Computed values

Within DFT-HSE06, TiFe3Al2 (space group P4/mmm) (remark: doubtful: it includes the strain energy of another functional's geometry) is found to have a formation energy of 0.00 eV atom⁻¹. Within DFT-PBEsol, Sc5AuCu4 (space group P4/mmm) is found to have a N(E) within ~0.2 eV of E_F of 0.728 states/eV per atom, a shear modulus (VRH average) of 44.03 GPa, a Hill Young's modulus E_H of 115.4 GPa, an elastic stiffness constant C11 of 147.4 GPa, an elastic stiffness constant C12 of 74.03 GPa and an elastic stiffness constant C13 of 81.88 GPa. Within DFT-r2SCAN, a neutral Zn-on-Rh antisite in ScRhZn4 (space group F-43m) (24-atom cell, from the pure elements) is found to have an energy of formation of 3.01 eV. Within DFT-HSE06, monoclinic Cs2PbGe2Te4 (space group C2/m, monoclinic) is found to have a calculated E_g of 0.99 eV. Within PET-OMat-S (machine-learned potential), monoclinic MgZn3Se2TeS (space group Cm, monoclinic) is found to have a polycrystalline transverse sound velocity of 2.261 km s⁻¹ and a θ_D from elastic constants of 257.3 K. The (010) surface plane of orthorhombic WMo (space group Amm2, orthorhombic) (6.7-Å-thick slab) was studied in DFT-HSE06, where its vacuum work function equals 4.85 eV. Within DFT-r2SCAN, As substituting for Se (next to 4 La and 1 Se) in LaSe2 (space group C2/m) (1 in 16) is found to have a relative change in mean atomic volume of 0.429 %. Within rVV10, a freestanding sheet of tetragonal Nb2Te (space group P4/nmm, tetragonal) (1 monolayer) is found to have a N(E) within ~0.2 eV of E_F of 0.780 states/eV per atom. A neutral Pt monovacancy (site 2 of 3) in tetragonal Ca2Pt4ZnSi3 (space group P-4m2, tetragonal) (40-site supercell, all Δμ = 0 relative to the elemental phases) was studied in DFT-HSE06 (remark: doubtful: it includes the strain energy of another functional's geometry), where its energy of formation equals 1.83 eV. Al2S3 (space group Cmc21) was studied in r²SCAN+D3(BJ), where its calculated E_g equals 3.11 eV. Experimentally, Al2S3 (α, P61) has a band gap of 4.1 eV (300 K). Within DFT-HSE06, a neutral P monovacancy (site 3 of 4) in monoclinic In4Ga3BP8 (space group P2, monoclinic) (32-site supercell, all Δμ = 0 relative to the elemental phases) (remark: doubtful: it includes the strain energy of another functional's geometry) is found to have an energy of formation of 2.53 eV. A (110) film of Fe4Ge (about 9 Å thick, with Os for the outermost Fe) was studied in DFT-PBEsol, where its mean nearest-neighbor separation equals 2.437 Å, its thickness between the outermost atoms equals 7.653 Å and its distance from a substituted site to the nearest host atom in the film equals 2.450 Å. Within BEEF-vdW, the (110) surface plane of β-BaZrF6 (15.8-Å-thick slab) (remark: doubtful: it includes the strain energy of another functional's geometry) is found to have a surface energy per unit area of 0.26 J m⁻². Within DFT-HSE06, a substitutional P impurity at the O site (site 2 of 8) in ivsite (Na3HS2O8) (1 in every 32 substituted) is found to have a lattice constant a of 8.720 Å, a cell parameter along the b axis of 9.691 Å, a length of lattice vector c of 9.545 Å, an average distance from the impurity site to its closest neighbour of 1.407 Å and a relative change in mean atomic volume of 3.891 %. Within DFT-PBEsol, the (11-20) surface plane of trigonal HfNbInC (space group P-3m1, trigonal) (4.8-Å-thick slab) is found to have a surface energy per unit area of 2.37 J m⁻². The (100) surface of VNbO4 (space group Cmm2) (9.9 Å film) was studied in DFT-HSE06 (remark: doubtful: it includes the strain energy of another functional's geometry), where its surface energy per unit area equals 1.13 J m⁻².